DFT results

## KLaPo2 (space group P63/mmc)
DFT (r2SCAN) results
Debye temperature (elastic): 144.5 K

## triclinic NaSeO4 (space group P-1)
DFT-PBEsol results
Debye temperature (elastic): 282.1 K